compound	space group	method	hole conductivity effective mass (directional harmonic mean) [m_e]
B2PN	Cm	r²SCAN+rVV10	0.468